NiSi₂ (nickel silicide) (Fm3̄m), H atoms randomly occupying interstitial sites, 2.9 defects per 100 lattice sites, static lattice, directionally averaged by LDA + Kubo-Greenwood on PBEsol geometries (remark: not checked against measurements; over 15% unsure, as the sampled cells differ; the extrapolation to zero broadening is over 20% unsure; unreliable and perhaps mostly an artifact, as the method gives even the perfect crystal a sizable resistivity) → ρ_0 3.6 μΩ-cm, specific residual resistivity of the defects ρ_0/c 1.2 μΩ cm per % of sites
CoSi₂ (amorphous), liquid-quenched, without atomic vibrations by PBEsol + Kubo-Greenwood (remark: the same calculation in r2SCAN missed its lab check on glasses; the true value may be far higher, owing to localization; such Si-rich glasses come out far too low; not fully relaxed; a learned potential made the glass) → zero-temperature resistivity 288 μΩ-cm
TaC (tantalum carbide) (Fm3̄m), random substitution of carbon by nitrogen, mean over directions with stationary atoms, defect-to-lattice-site ratio 12.0:100, or 24% of the carbon positions by r2SCAN + Kubo-Greenwood on PBEsol geometries (remark: not checked against measurements) → ρ_0 21.2 μΩ-cm, specific residual resistivity of the defects ρ_0/c 1.8 μΩ cm per % of sites
intermetallic AuAl₂ (Fm3̄m), random substitution of gold by aluminum, mean over directions with stationary atoms, defect-to-lattice-site ratio 5.8:100, or 17% of the gold positions by r2SCAN + Kubo-Greenwood on PBEsol geometries (remark: not checked against measurements; spin-orbit coupling, which is left out, would probably raise it) → ρ_0 14.4 μΩ-cm, specific residual resistivity of the defects ρ_0/c 2.5 μΩ cm per % of sites
MoSi2 (I4/mmm), randomly placed Si atoms on Mo sites, 12.2 per 100 lattice sites, or 37% of the Mo sites, atoms at rest, averaged over directions by r2SCAN + Kubo-Greenwood on PBEsol geometries (remark: not checked against measurements; the host has few or slow carriers, so it may be off severalfold; the lattice partly rebuilt itself on relaxing) → ρ_0 213 μΩ-cm, specific residual resistivity of the defects ρ_0/c 18 μΩ cm per % of sites
intermetallic Mo₃Al (Pm3̄n), Mo lattice sites left vacant at random, mean over directions with stationary atoms, defect-to-lattice-site ratio 12.0:100, or 16% of the molybdenum positions by r2SCAN + Kubo-Greenwood on PBEsol geometries (remark: not checked against measurements) → ρ_0 161 μΩ-cm, specific residual resistivity of the defects ρ_0/c 13 μΩ cm per % of sites
intermetallic RuAl (Pm3̄m), random substitution of ruthenium by copper, mean over directions with stationary atoms, defect-to-lattice-site ratio 11.8:100, or 24% of the ruthenium positions by LDA + Kubo-Greenwood on PBEsol geometries (remark: not checked against measurements) → ρ_0 56.4 μΩ-cm, specific residual resistivity of the defects ρ_0/c 4.8 μΩ cm per % of sites
WSi2 (I4/mmm), randomly placed W vacancies, 12.2 per 100 lattice sites, or 37% of the W sites, atoms at rest, averaged over directions by r2SCAN + Kubo-Greenwood on PBEsol geometries (remark: not checked against measurements; over 15% unsure, as the sampled cells differ; the true value may be far higher, owing to localization; the host has few or slow carriers, so it may be off severalfold; many defects may have changed form on relaxing; a cell changed shape, which a film might not allow) → ρ_0 477 μΩ-cm, specific residual resistivity of the defects ρ_0/c 39 μΩ cm per % of sites
Ir (Fm3̄m), B atoms randomly occupying interstitial sites, 2.9 defects per 100 lattice sites, static lattice, directionally averaged by r2SCAN + Kubo-Greenwood on PBEsol geometries (remark: not checked against measurements; spin-orbit coupling, which is left out, would probably raise it) → ρ_0 5.2 μΩ-cm, specific residual resistivity of the defects ρ_0/c 1.8 μΩ cm per % of sites
Cu (Fm3̄m), random substitution of copper by phosphorus, 5.8 defects per 100 lattice sites, static lattice, directionally averaged by r2SCAN + Kubo-Greenwood on PBEsol geometries (remark: not checked against measurements) → ρ_0 33.7 μΩ-cm, specific residual resistivity of the defects ρ_0/c 5.8 μΩ cm per % of sites
intermetallic NiAl (Pm3̄m), random substitution of nickel by aluminum, mean over directions with stationary atoms, defect-to-lattice-site ratio 6.1:100, or 12% of the nickel positions by LDA + Kubo-Greenwood on PBEsol geometries (remark: not checked against measurements) → ρ_0 13.5 μΩ-cm, specific residual resistivity of the defects ρ_0/c 2.2 μΩ cm per % of sites
intermetallic Al₃Ti (I4/mmm), chemical (antisite) disorder, Al3Ti-type structure, Bragg-Williams order parameter 0.75, 1 for perfect order and 0 for a random alloy, static atoms, direction-averaged by r2SCAN + Kubo-Greenwood on PBEsol geometries (remark: not checked against measurements) → ρ_0 158 μΩ-cm
intermetallic Al₂Y (Fd3̄m), chemical (antisite) disorder, degree of long-range order η = 0.01, 1 for perfect order, 0 for a random alloy, no lattice vibrations, isotropic average by r2SCAN + Kubo-Greenwood on PBEsol geometries (remark: not checked against measurements; the lattice partly rebuilt itself on relaxing; a cell changed shape, which a film might not allow) → ρ_0 157 μΩ-cm
PtSi (Pnma), antisite disorder, long-range order parameter 0.90, where 1 is ordered and 0 random, atoms at rest, averaged over directions by r2SCAN + Kubo-Greenwood on PBEsol geometries (remark: not checked against measurements; the perfect host distorts too; part may come from the host's own distortion) → ρ_0 120 μΩ-cm
TiSi₂ (titanium silicide) (Cmcm), Ti lattice sites left vacant at random, mean over directions with stationary atoms, defect-to-lattice-site ratio 6.1:100, or 18% of the titanium positions by PBEsol + Kubo-Greenwood (remark: not checked against measurements) → ρ_0 164 μΩ-cm, specific residual resistivity of the defects ρ_0/c 27 μΩ cm per % of sites
W₂N (tungsten nitride) (I4₁/amd), random substitution of nitrogen by oxygen, mean over directions with stationary atoms, defect-to-lattice-site ratio 3.1:100, or 9% of the nitrogen positions by PBEsol + Kubo-Greenwood (remark: not checked against measurements) → ρ_0 27.9 μΩ-cm, specific residual resistivity of the defects ρ_0/c 8.9 μΩ cm per % of sites
intermetallic Al₃Nb (I4/mmm), random substitution of aluminum by niobium, D0₂₂ structure, 3.1 defects per 100 lattice sites, i.e. 4% of the Al sublattice, static lattice, directionally averaged by r2SCAN + Kubo-Greenwood on PBEsol geometries (remark: not checked against measurements; over 15% unsure, as the sampled cells differ; the true value may be far higher, owing to localization; the host has few or slow carriers, so it may be off severalfold) → ρ_0 434 μΩ-cm, specific residual resistivity of the defects ρ_0/c 140 μΩ cm per % of sites
Mo (Im-3m), randomly placed P atoms on Mo sites, 3.0 per 100 lattice sites, atoms at rest, averaged over directions by PBEsol + Kubo-Greenwood (remark: not checked against measurements) → ρ_0 22.8 μΩ-cm, specific residual resistivity of the defects ρ_0/c 7.6 μΩ cm per % of sites
HfSi (amorphous), liquid-quenched, without atomic vibrations by LDA + Kubo-Greenwood on PBEsol geometries (remark: the same calculation in r2SCAN missed its lab check on glasses; a learned potential made the glass) → zero-temperature resistivity 195 μΩ-cm
amorphous Ru2Al3, melt-quenched, atoms at rest by r2SCAN + Kubo-Greenwood on PBEsol geometries (remark: this method missed its lab check on glasses; the true value may be far higher, owing to localization; a learned potential made the glass) → zero-temperature resistivity 354 μΩ-cm
Ni₂Si (nickel silicide) (Pnma), Ni lattice sites left vacant at random, mean over directions with stationary atoms, defect-to-lattice-site ratio 12.0:100, or 18% of the nickel positions by LDA + Kubo-Greenwood on PBEsol geometries (remark: not checked against measurements) → ρ_0 77.6 μΩ-cm, specific residual resistivity of the defects ρ_0/c 6.5 μΩ cm per % of sites
intermetallic Al₄Ca (I4/mmm), random substitution of calcium by aluminum, mean over directions with stationary atoms, defect-to-lattice-site ratio 6.0:100, or 30% of the calcium positions by r2SCAN + Kubo-Greenwood on PBEsol geometries (remark: not checked against measurements; the lattice partly rebuilt itself on relaxing; a cell changed shape, which a film might not allow) → ρ_0 67.7 μΩ-cm, specific residual resistivity of the defects ρ_0/c 11 μΩ cm per % of sites
PdSi (palladium silicide) (Pnma), random substitution of palladium by silicon, mean over directions with stationary atoms, defect-to-lattice-site ratio 6.2:100, or 12% of the palladium positions by PBEsol + Kubo-Greenwood (remark: not checked against measurements; a cell changed shape, which a film might not allow) → ρ_0 106 μΩ-cm, specific residual resistivity of the defects ρ_0/c 17 μΩ cm per % of sites
intermetallic Pt₂Al₃ (P3̄m1), random substitution of aluminum by platinum, mean over directions with stationary atoms, defect-to-lattice-site ratio 6.0:100, or 10% of the aluminum positions by r2SCAN + Kubo-Greenwood on PBEsol geometries (remark: not checked against measurements; spin-orbit coupling, which is left out, would probably raise it) → ρ_0 67.9 μΩ-cm, specific residual resistivity of the defects ρ_0/c 11 μΩ cm per % of sites